Crystal; Case; Method; Remark; Zn 1s XPS binding energy shift (initial-state approximation) referenced to the mean of all Zn sites in the defect-free film [eV]; Initial-state ΔBE(Zn 1s) vs. the same atom without the defect [eV]
amorphous InGaZnO4 generated with a cooling rate of 3 K/ps; "Zn atom (bonded to 4 O; 3.95 Å from the defect) at an O vacancy (charge 0; the missing O was bonded to 2 In, 1 Ga and 1 Zn; nearest metals Zn at 1.5 Å, In at 1.9 Å, Ga at 2.1 Å, In at 3.0 Å and Ga at 3.6 Å)"; r²SCAN; "not checked against measurements; a learned potential made the glass; includes a lasting rearrangement of the glass; with the core hole its sign may differ"; 0.53; 0.27